DFT results

Calculations on the (20-1) surface of CoNi5 (C2/m) (ending in CoNi2 over 3 Ni and, on the other side, ending in 3 Ni over CoNi2) with DFT-r2SCAN yield an avg. surface energy γs of 2.18 J/m^2 and a mean tensile surface stress τ (in-plane average) of 2.2 N/m. Calculations on the (0001) surface of Sn6Mn6Hf (#191) (outermost layer 2 Sn, subsurface Sn and, on the other side, outermost layer Sn, subsurface 3 Mn) with DFT-r2SCAN yield an avg. surface energy γs of 0.81 J/m^2 and a mean tensile surface stress τ (in-plane average) of 1.1 N/m. With DFT-r2SCAN, we obtain for the (01-12) surface of Sc4Ba3O9 (#148) (outermost layer BaO, subsurface O and, on the other side, outermost layer O, subsurface Ba) an avg. surface energy γs of 0.94 J/m^2 and a mean tensile surface stress τ (in-plane average) of 1.2 N/m. With DFT-r2SCAN, we obtain for the (001) surface of Sn2Pd2Sc (#59) (outermost layer a half layer of Pd, subsurface ScSn, Pd and Pd and, on the other side, outermost layer a half layer of Pd, subsurface 2 Sn) an avg. surface energy γs of 1.07 J/m^2 and a mean tensile surface stress τ (in-plane average) of 2.0 N/m. Calculations on the (100) surface of Cr4InMnS8 (#216) (outermost layer In, subsurface Cr2S2 and, on the other side, outermost layer Cr2S2, subsurface 2 S) with DFT-r2SCAN yield an avg. surface energy γs of 0.69 J/m^2 and a mean tensile surface stress τ (in-plane average) of 1.6 N/m. With DFT-r2SCAN, we obtain for the (10-12) surface of Al2AuPtTi2 (#187) (outermost layer PtAl, subsurface Ti and, on the other side, outermost layer AuAl, subsurface Ti) an avg. surface energy γs of 1.66 J/m^2 and a mean tensile surface stress τ (in-plane average) of 1.9 N/m. With DFT-r2SCAN, we obtain for the (10-11) surface of Cr2Ta (#194) (outermost layer a half layer of Ta, subsurface 2 Cr and, on the other side, outermost layer a half layer of Ta, subsurface TaCr) an avg. surface energy γs of 3.66 J/m^2 and a mean tensile surface stress τ (in-plane average) of 3.4 N/m. Calculations on the (001) surface of PtMn5Ti6 (#71) (outermost layer Ti2Mn2, subsurface Ti2Mn2 and, on the other side, outermost layer Ti2MnPt, subsurface Ti2Mn2) with DFT-r2SCAN yield an avg. surface energy γs of 1.90 J/m^2 and a mean tensile surface stress τ (in-plane average) of -0.5 N/m. Calculations on the (100) surface of cubic perovskite BaNbO3 (Pm-3m) (ending in NbO2 over BaO and, on the other side, ending in BaO over NbO2) with DFT-r2SCAN yield an avg. surface energy γs of 1.27 J/m^2 and a mean tensile surface stress τ (in-plane average) of 2.4 N/m. With DFT-r2SCAN, we obtain for the (001) surface of Mn3Ge5 (#118) (outermost layer MnGe2, subsurface Mn and, on the other side, outermost layer Mn, subsurface 2 Ge) an avg. surface energy γs of 1.06 J/m^2 and a mean tensile surface stress τ (in-plane average) of 0.0 N/m. With DFT-r2SCAN, we obtain for the (100) surface of FeTh2B10 (#55) (outermost layer a half layer of B, subsurface B and ThB2 and, on the other side, outermost layer a half layer of B, subsurface B and Fe) an avg. surface energy γs of 2.75 J/m^2 and a mean tensile surface stress τ (in-plane average) of 1.7 N/m. Calculations on the (001) surface of ZnCu2SiSe3S (#8) (outermost layer a half layer of Cu, subsurface 2 Se and, on the other side, outermost layer a half layer of Cu, subsurface SeS) with DFT-r2SCAN yield an avg. surface energy γs of 0.41 J/m^2 and a mean tensile surface stress τ (in-plane average) of -0.1 N/m.